Calculated properties

With PET-OMat-S+D3(BJ) (machine-learned potential), we obtain for a Cl-on-S substitution in 1T-HfS2 (1 in every 18 substituted) an energy of substitution of -0.52 eV.
With PET-OMat-S (machine-learned potential), we obtain for an As-on-C substitution (site 3 of 5) in C5 Ge1 Si6 (space group No. 8) (1 in every 15 substituted) an energy of substitution of 1.28 eV.